DFT results

AlTiTa in P4/nmm, on the lattice of MgTiTa; DFT (PBEsol); (ρλ)_c: 28.60 10⁻¹⁶ Ω m²